Calculated properties

VCu2Ni (I-4m2) by r²SCAN (remark: doubtful: the cell and its end members may not have kept one structure) => energy of mixing from VNi3 and VCu3 in the I4/mmm structure 2.954 meV/atom